Computed values

Pd3Se2 in R32; r2SCAN; magnetic moment: 0.0 μB/atom
orthorhombic Sr4ScTaO8 in Cmmm, No. 65; r2SCAN; magnetic moment: 0.0 μB/atom
monoclinic ZrP2O5F4 in P2_1/m, No. 11; r2SCAN+rVV10; magnetic moment: 0.0 μB/atom
triclinic RbNbO3 in P-1, No. 2; r2SCAN; magnetic moment: 0.0 μB/atom
rhombohedral Mg3ScAlN4 in R-3m, No. 166; r2SCAN; magnetic moment: 0.0 μB/atom
Sn3Ge5 in Ama2; r2SCAN; magnetic moment: 0.0 μB/atom
tetragonal CsRuO2 in I-42d, No. 122; HSE06; magnetic moment: 0.0 μB/atom
BOF in Cc; r2SCAN+rVV10; magnetic moment: 0.0 μB/atom